Calculated properties

Within HSE06, PoO2 [Fm-3m] (+1% biaxial strain in the (001) plane) is found to have a calculated band gap of 2.47 eV. TaTiSi2 [Amm2] (at the lattice parameters of ZrTiSi2) was studied in HSE06, where its calculated band gap equals 0.00 eV. HfNi [Cmcm] (at the lattice parameters of HfPd) was studied in HSE06, where its calculated band gap equals 0.00 eV. Na2Hf2O5 [C2/m] (uniaxial ε_[100] = +1.5%, ε⊥ = 0) was studied in r2SCAN+D3(BJ), where its calculated band gap equals 4.08 eV. NaLiGeF6 [P312] was studied in RS-DDH, where its calculated band gap equals 12.59 eV. Within DD-RSH-CAM+SOC, orthorhombic Ba2SiO4 [Pnma] is found to have a calculated band gap of 8.22 eV. Within HSE06, Cd4SSe2Te [Pmm2] is found to have a calculated band gap of 1.38 eV. Within HSE06, Ba3W2N6 [I4/mmm] is found to have a calculated band gap of 0.00 eV. Within r²SCAN, BaSiTeO6 [P-6c2] is found to have a calculated band gap of 4.10 eV. Within ωB97X, KRb3Pt2H4 [P-4m2] ([100] axis strained uniaxially by -2.4%) is found to have a calculated band gap of 6.84 eV. Within HSE06, Mo5NbRh2 [P-4m2] is found to have a calculated band gap of 0.00 eV. Within B3LYP, Ga3AlP2Sb2 [Cmm2] (+4.5% uniaxial strain along [001]) is found to have a calculated band gap of 0.93 eV.